Crystal, Space group, Case, Theory, Remark, Surface energy γ [J/m2]
Mg3Nb2O8, No. 13, (100) surface plane, DFT (r2SCAN), -, 0.68
TiNb3Te3I5, Cm, (11-2) surface, r2SCAN+rVV10, may be polar, 0.44
Ni2Si, Pnma, "(101) surface, no spin", DFT (r2SCAN), -, 2.04
MgSiAs2, Pna21, (110) surface, DFT (r2SCAN), may be polar, 0.72
Li3LaTi2Nb2O12, No. 201, (211) surface plane, DFT (r2SCAN), perhaps lowered by a distortion, 1.26
HoScHg, No. 62, (112) surface plane, DFT-PBEsol, -, 1.35
HfTi2C3, No. 164, (01-12) surface plane, DFT (r2SCAN), -, 1.76
LaGaGeO5, No. 55, (201) surface plane, DFT (r2SCAN), -, 1.01